Calculated properties

PBEsol gives Al$_{6}$InP$_{2}$Sb$_{5}$ (No. 160) a formation enthalpy of -0.2 eV per atom.
PET-OMat-S (machine-learned potential) gives ordered ZnS$_{0.5}$Se$_{0.25}$Te$_{0.25}$ (No. 156) a formation enthalpy of -0.7 eV per atom.
LAK gives HfSnO4 (P21/m) (P21/m order with 40% unlike pairs) (remark: doubtful: it includes the strain energy of another functional's geometry) a formation enthalpy of -2.9 eV per atom.
RPBE predicts that GaIn$_{5}$N$_{5}$Sb (No. 156) has a formation enthalpy of 0.2 eV per atom.
LDA predicts that Pb$_{2}$SnTi$_{3}$O$_{9}$ (lead tin titanium oxide) (No. 123) has a formation enthalpy of -2.5 eV per atom.
BLYP gives Cl$_{2}$CuF$_{2}$Sc (No. 99) (remark: doubtful: it includes the strain energy of another functional's geometry) a formation enthalpy of -2.3 eV per atom.
PET-OMat-S (machine-learned potential) predicts that the Na-Mg-Sn compound Na$_{2}$MgSn (No. 194) has a formation enthalpy of -0.2 eV per atom.
PBE+D3(BJ) gives BiSbSeTe2 (R3m) a formation enthalpy of -0.2 eV per atom.
PBE+U predicts that the Eu-Os-Pt-Ga compound Eu$_{2}$Os$_{2}$PtGa$_{10}$ (No. 127) has a formation enthalpy of -0.4 eV per atom.
PET-MAD-S 1.6 (machine-learned potential) gives LiCdF$_{3}$ (lithium cadmium fluoride) (No. 221) a formation enthalpy of -2.6 eV per atom.
SevenNet-l3i5 (machine-learned potential) predicts that Sr$_{2}$TiSnO$_{6}$ (strontium titanium tin oxide) (No. 87) has a formation enthalpy of -2.7 eV per atom.
PBEsol gives beta-N$_{4}$Sn$_{3}$ (remark: doubtful) a formation enthalpy of 0.2 eV per atom.
LDA predicts that Mo$_{2}$S$_{5}$SeTi (No. 156) (remark: doubtful: it includes the strain energy of another functional's geometry) has a formation enthalpy of -1.2 eV per atom.
PBE predicts that InGaScAlSe6 (R3) (remark: doubtful: it includes the strain energy of another functional's geometry) has a formation enthalpy of -0.8 eV per atom.
PBE predicts that ordered Hf$_{0.5}$Ti$_{0.5}$S$_{2}$ (No. 59) has a formation enthalpy of -1.4 eV per atom.
PW91 predicts that MnPtNi6 (P4/mmm) (remark: doubtful: it includes the strain energy of another functional's geometry) has a formation enthalpy of 0.0 eV per atom.
PET-MAD-S 1.6 (machine-learned potential) gives TaZrTi$_{2}$Si$_{4}$ (tantalum zirconium titanium silicide) (No. 47) a formation enthalpy of -0.4 eV per atom.
PBEsol gives AsINiPt (No. 156) a formation enthalpy of -0.1 eV per atom.
PW91 gives Na4Cl3Br (P4/mmm) (remark: doubtful: it includes the strain energy of another functional's geometry) a formation enthalpy of -1.9 eV per atom.
PET-OMat-S (machine-learned potential) gives Ti2Ta2Ir5Ni (P4mm) a formation enthalpy of -0.5 eV per atom.
PBEsol gives InBP2 (C2/m) a formation enthalpy of 0.0 eV per atom.
PBE predicts that Au$_{4}$InSb (gold indium antimonide) (No. 216) has a formation enthalpy of 0.0 eV per atom.
PBEsol gives ordered Ga$_{0.5}$Al$_{0.5}$N (No. 156) (P3m1 order with 33% unlike pairs) a formation enthalpy of -1.0 eV per atom.
SevenNet-0 (machine-learned potential) predicts that ordered Mg$_{0.375}$Cd$_{0.625}$O (No. 6) has a formation enthalpy of -1.6 eV per atom.
rev-vdW-DF2 gives B$_{2}$N$_{3}$Sb (No. 193) a formation enthalpy of -0.4 eV per atom.
PBE gives Ag$_{3}$AsCa$_{3}$P$_{2}$ (No. 174) (remark: doubtful: it includes the strain energy of another functional's geometry) a formation enthalpy of -0.8 eV per atom.
LDA predicts that AsBiSe$_{2}$Te (No. 160) has a formation enthalpy of -0.2 eV per atom.
PBE gives W$_{3}$AlC$_{2}$ (tungsten aluminum carbide) (No. 194) a formation enthalpy of 0.1 eV per atom.
LDA gives ideal beta-cristobalite GeO2 (Fd-3m) (remark: doubtful: it includes the strain energy of another functional's geometry) a formation enthalpy of -1.7 eV per atom. When GeO2 (phase not stated) is measured, the formation enthalpy is -2.004 eV/atom (298 K).
PBEsol predicts that the Ti-Ru-Ni-Al compound TiRuNiAl (No. 99) has a formation enthalpy of -0.7 eV per atom.
rev-vdW-DF2 gives Ga$_{2}$Ge$_{2}$S$_{5}$ (No. 164) a formation enthalpy of -0.5 eV per atom.
LDA gives YAl5N6 (P-3m1) a formation enthalpy of -1.7 eV per atom.